Simulation summary

| crystal | space group | method | magnetic moment per atom [μB per atom] |
|---|---|---|---|
| Ga2TeSe2 | I41md, no. 109 | r2SCAN | 0.00 |